Computed values

formula; space group; system; theory; remark; result
Hf2NiAsP; P63/mmc; (10-10) surface, 9.8 Å film; HISS; -; work function 3.95 eV
Fe6Ga4Si5Ge3; Amm2; -; PBEsol; -; formation energy -0.32 eV/atom
2H-TaS2; P63/mmc; -; r2SCAN+D3(BJ); -; density of states within about 0.4 eV of the Fermi level 0.616 states/eV per atom
HfTaC2; R-3m; neutral vacant Hf site, supercell size: 28 atoms; rev-vdW-DF2; -; density of states within about 0.4 eV of the Fermi level 0.209 states/eV per atom
SrMg11Pt; P-1; neutral Sr-on-Mg antisite (next to 8 Mg and 2 Pt), supercell size: 26 atoms; PBEsol; -; density of states within about 0.4 eV of the Fermi level 0.496 states/eV per atom
YScAgCu; P4mm; Li substituting for Cu, 1 in 8; BEEF-vdW; -; density of states within about 0.4 eV of the Fermi level 0.951 states/eV per atom
FeCo2Al8; Immm; (001) surface, 5.3 Å film; PBEsol; not the ground state; "density of states within about 0.2 eV of the Fermi level 0.499 states/eV per atom; largest spin moment on one atom 0.000 μB"
Sc4Zr3TiCo8; Pm-3m; -; SevenNet-0 (machine-learned potential); -; "shear modulus (Hill average) 24.26 GPa; Young's modulus (Hill average) 68.86 GPa; highest zone-centre vibration of the computed cell 234.5 cm⁻¹; energy of mixing from ScTiCo2 and ScZrCo2 in the Fm-3m structure 2.925 meV/atom; Poisson's ratio (Hill average) 0.419; longitudinal speed of sound in a polycrystal 5.186 km/s"